First-principles data

IrMo₂Ti₈ in C2/m
functional: r2SCAN
ΔHf: -0.26 eV per atom

Hf2Co3Ni4 in Fmmm
functional: r2SCAN
ΔHf: -0.34 eV per atom

Cu₂Se₃Te in P2₁
functional: HSE06+D3
ΔHf: -0.08 eV per atom

double perovskite strontium iron tungstate
functional: HSE06
ΔHf: -2.54 eV per atom

BiInSe₃ in Ama2
functional: rev-vdW-DF2
ΔHf: -0.41 eV per atom

Si16TeS31 in C2
functional: B3LYP
ΔHf: -0.67 eV per atom

AsSeS in C2/m
functional: r2SCAN
ΔHf: -0.01 eV per atom

barium magnesium orthosilicate in P6₃
functional: r2SCAN
ΔHf: -3.16 eV per atom